Simulation summary

bare amorphous InGaZnO4, Si atom (in H2ISi; bonded to 2 H and I, and to O of the surface) of reacted SiH2I2 (split into H2ISi (on O) and I (on Zn)), coverage 0.86 per nm² by HSE06 ΔSCF on r²SCAN+rVV10 geometries (remark: not checked against measurements; one small patch, and a learned potential made the glass; other products may be lower) -> core-level Si 2p3/2 binding-energy shift (relative to Si bonded to 2 H and 2 I in gaseous SiH2I2) -0.66 eV
Si(100)-(2×1) with one OH and one H coadsorbed on each dimer in a non-alternating arrangement along the row, Si atom (in a molecule with no bond to the surface; bonded to N and 3 C) of intact adsorbed SiMe3(NMe2), surface concentration Γ = 0.85 nm⁻² by PBEsol ΔSCF on r²SCAN+rVV10 geometries (remark: not checked against measurements) -> core-level Si 2p3/2 binding-energy shift (relative to Si bonded to N and 3 C in gaseous SiMe3(NMe2)) -0.45 eV